Calculated properties

rev-vdW-DF2 run on MoCl5 adsorbed on the Mo(321) surface precovered with 10.8 × 10^14 H atoms/cm², 1.11 nm² cell (remark: this method missed its lab check on clean surfaces; it may split as it lands; an adsorbed state may be short-lived) finished: E_ads − E_ads(clean surface), positive if weaker = 1.60 eV
r2SCAN+rVV10 run on F-terminated amorphous HfO2 (6.7 F nm⁻²), C atom (bonded to O, and to Hf of the surface) of intact adsorbed CO, coverage 0.84 per nm² (remark: one small patch, and a learned potential made the glass; the surface is metastable, as it has a lower form) finished: interatomic distance between bonded C and O atoms = 1.12 angstrom, C–Hf bond length to the surface = 2.54 angstrom, height along the surface normal, measured from the adsorbate-free slab's topmost heavy atom = -0.2 angstrom
DFT (r2SCAN) run on CuPd (Pm-3m), in shear on (110) along [1-11], other stresses relaxed (remark: not checked against measurements; approximate; only a few wavevectors were tested) finished: σ_true at first loss of stability (by phonon softening) = 1.00 GPa, engineering shear strain at the onset of instability = 4.5 %
DFT (r2SCAN) run on wurtzite aluminum nitride, Ga-for-Al substitution complexed with a Si-for-Al substitution (GaAl–SiAl), charge +1 (remark: such values missed their lab check, which had only other elements) finished: initial-state chemical shift of the aluminum 2p binding energy for one atom 2.6 Å from the centre of the defect, referenced to the perfect lattice = 0.58 eV, initial-state chemical shift of the aluminum 2p binding energy for one atom 3.4 Å from the centre of the defect, referenced to the perfect lattice = 0.60 eV, initial-state chemical shift of the aluminum 2p binding energy for one atom 3.5 Å from the centre of the defect, referenced to the perfect lattice = 0.35 eV, initial-state Al 2p ΔBE referenced to the defect-free host (1 atom, distance to defect center 4.1 Å, algebraic minimum over 2 nonequivalent sites at that distance) = 0.31 eV, average initial-state Al 2p core-level shift (CLS, binding-energy scale) from pristine bulk for 3 atoms in the shell 4.1 Å from the defect center, higher in value of the shell's 2 environments = 0.59 eV